Q: What does MACE-MPA-0 (machine-learned potential) give for GeSi3O8 (space group Immm, #71) (at a pressure of 8 GPa)?
A: The lowest zone-center optical phonon frequency (negative if imaginary) is 208.2 cm^-1.

Q: What does PET-MAD-S 1.6 (machine-learned potential) give for a sheet of GaS (on the lattice of GaSe)?
A: The lowest zone-center optical phonon frequency (negative if imaginary) is 66.62 cm^-1.

Q: What does MACE-MPA-0 (machine-learned potential) give for Pb2ZrSnO6 (space group P4mm, #99)?
A: The lowest zone-center optical phonon frequency (negative if imaginary) is -65.44 cm^-1.

Task: estimate the LDA result for SnHgSeTe (space group R3m).
Answer: lowest zone-center optical phonon frequency (negative if imaginary) 79.58 cm^-1

Task: estimate the GGA-PBE result for WMo (space group Cmmm, #65) ((010) in-plane biaxial strain of +0.75%).
Answer: lowest zone-center optical phonon frequency (negative if imaginary) 132.8 cm^-1

Task: estimate the GGA-PBE result for alpha-Ta2C (space group P-3m1) (-2% biaxial strain in the (0001) plane).
Answer: lowest zone-center optical phonon frequency (negative if imaginary) 127.6 cm^-1

Q: What does LAK give for HfGeSi2O8 (space group Immm, #71)?
A: The lowest zone-center optical phonon frequency (negative if imaginary) is 75.43 cm^-1.

Q: What does r²SCAN give for alpha-Co ((0001) in-plane biaxial strain of +0.8%)?
A: The lowest zone-center optical phonon frequency (negative if imaginary) is -281.8 cm^-1.

Task: estimate the non-SCC DFTB (tight binding) result for Si5C3 (space group P-43m, #215) (biaxially strained by +3% in the (001) plane, cell otherwise fixed).
Answer: lowest zone-center optical phonon frequency (negative if imaginary) 233.3 cm^-1

Q: What does EAM (force field) give for Cu2AgAl2 (space group R-3m, #166)?
A: The lowest zone-center optical phonon frequency (negative if imaginary) is 48.66 cm^-1.

Task: estimate the PET-MAD-S 1.6 (machine-learned potential) result for Ag3Zn2 (space group R-3m, #166).
Answer: lowest zone-center optical phonon frequency (negative if imaginary) 40.72 cm^-1

Q: What does MACE-MPA-0 (machine-learned potential) give for Cs2BrI (space group P4/mmm, #123)?
A: The lowest zone-center optical phonon frequency (negative if imaginary) is 31.28 cm^-1.

Task: estimate the MACE-MPA-0 (machine-learned potential) result for NiAs-type PtSn (space group P63/mmc) (-1% uniaxial strain along [11-20]).
Answer: lowest zone-center optical phonon frequency (negative if imaginary) 77.43 cm^-1

Task: estimate the GGA-PBEsol result for HfVN2 (space group P4/mmm, #123).
Answer: lowest zone-center optical phonon frequency (negative if imaginary) 143.9 cm^-1

Q: What does GGA-PBEsol give for HfTiO4 (space group P21212, #18) (shear strain of +3% between the [100] and [010] directions)?
A: The lowest zone-center optical phonon frequency (negative if imaginary) is 105.0 cm^-1, the mean clamped-ion dielectric constant is 6.108 and the n∞ (orientational average) is 2.471.
When HfTiO4 (orthorhombic, Pbcn) is measured, the refractive index is 2.2 (film, at 550 nm, annealed, XPS Hf:Ti 0.38:0.62).

Task: estimate the SevenNet-0 (machine-learned potential) result for AuAlAsCl (space group R3m, #160).
Answer: lowest zone-center optical phonon frequency (negative if imaginary) -44.82 cm^-1

Q: What does PET-MAD-S 1.6 (machine-learned potential) give for Ta3SiGe4 (space group P-43m, #215)?
A: The lowest zone-center optical phonon frequency (negative if imaginary) is 22.57 cm^-1.

Q: What does GFN1-xTB (tight binding) give for Al4As3Sb (space group Pmm2)?
A: The lowest zone-center optical phonon frequency (negative if imaginary) is -32.68 cm^-1.

Q: What does GGA-PBE give for B2NP (space group R3m, #160) (biaxially strained by +1.5% in the (0001) plane, cell otherwise fixed)?
A: The lowest zone-center optical phonon frequency (negative if imaginary) is 296.4 cm^-1.

Q: What does GFN1-xTB (tight binding) give for Al4PAs3 (space group Cm, #8) (lattice parameters set to Ga4PAs3 values)?
A: The lowest zone-center optical phonon frequency (negative if imaginary) is 61.38 cm^-1.

Task: estimate the PET-OMat-S (machine-learned potential) result for MnNi3F8 (space group P2/m, #10).
Answer: lowest zone-center optical phonon frequency (negative if imaginary) 90.43 cm^-1

Task: estimate the PET-OMat-S (machine-learned potential) result for ZrVO4 (space group Pmc21, #26).
Answer: lowest zone-center optical phonon frequency (negative if imaginary) 25.96 cm^-1

Q: What does GGA-PBE give for K2NiF4-type Ca2SiO4 (space group I4/mmm, #139)?
A: The lowest zone-center optical phonon frequency (negative if imaginary) is 186.6 cm^-1 and the mean clamped-ion dielectric constant is 3.751.

Task: estimate the GGA-PBEsol result for Ge3SSeTe (space group P3m1, #156).
Answer: lowest zone-center optical phonon frequency (negative if imaginary) 53.43 cm^-1

Q: What does PET-MAD-S 1.6 (machine-learned potential) give for YAlO3 (space group R-3c, #167) (at a pressure of 2.5 GPa)?
A: The lowest zone-center optical phonon frequency (negative if imaginary) is 43.35 cm^-1.

Q: What does PBE+D3(BJ) give for ZnO (space group P4/nmm, #129)?
A: The lowest zone-center optical phonon frequency (negative if imaginary) is -199.6 cm^-1.

Q: What does GGA-PBEsol give for SrMg2N2 (space group P4mm, #99) (ε = -1.5% along [100], all other strain components zero)?
A: The lowest zone-center optical phonon frequency (negative if imaginary) is 60.31 cm^-1, the mean clamped-ion dielectric constant is 5.643 and the n∞ (orientational average) is 2.376.

Q: What does LDA give for Sn2Ge3Si3 (space group P3m1, #156) (at a pressure of 4 GPa)?
A: The lowest zone-center optical phonon frequency (negative if imaginary) is 38.00 cm^-1.

Task: estimate the GFN1-xTB (tight binding) result for rock-salt TiN (space group Fm-3m) (-1.5% biaxial strain in the (001) plane).
Answer: lowest zone-center optical phonon frequency (negative if imaginary) 250.3 cm^-1

Task: estimate the GGA-PBEsol result for cubic CdF2 (-4.5% strain applied along the [110] axis).
Answer: lowest zone-center optical phonon frequency (negative if imaginary) 190.6 cm^-1, mean clamped-ion dielectric constant 2.865 and n∞ (orientational average) 1.693
In the lab, unstrained CdF2 (Fm-3m) shows a refractive index of 1.56 (at 589 nm, 298 K). In the lab, unstrained CdF2 (fluorite, Fm-3m) shows an electronic permittivity of 2.4.

Q: What does PET-OMat-S (machine-learned potential) give for Zr3TiSnAl3 (space group Pm, #6)?
A: The lowest zone-center optical phonon frequency (negative if imaginary) is 72.05 cm^-1.

Task: estimate the LDA result for cubic KCdF3.
Answer: lowest zone-center optical phonon frequency (negative if imaginary) -58.83 cm^-1